| crystal | symmetry | method | cell volume per atom [Å3/atom] |
|---|---|---|---|
| Cd4SnSe5 | R-3m | PET-OMat-S (machine-learned potential) | 24.6 |